* LaAlS₃ (R3̄c): WC (remark: doubtful: the cell is unstable against strain in DFT) Hill-averaged shear modulus GH 25.99 GPa, VRH-averaged elastic modulus E 70.96 GPa, C11 139.2 GPa, C12 81.10 GPa, C13 57.29 GPa, C33 125.0 GPa